Simulation summary

Calculations on TaReSSe$_3$ (P3m1, trigonal) with DFT-PBEsol yield a magnetic moment of 0.02 μB per atom. With DFT-r2SCAN, we obtain for Ti$_4$CrN$_5$ (R-3m, rhombohedral) (pressurized to 12 GPa) a magnetic moment of 0.21 μB per atom. Calculations on GdO$_2$ (Fm-3m, cubic) (pressurized to 4 GPa) with WC yield a magnetic moment of 2.00 μB per atom. With DFT-r2SCAN, we obtain for CrTiCN (R3m) a magnetic moment of 0.60 μB per atom.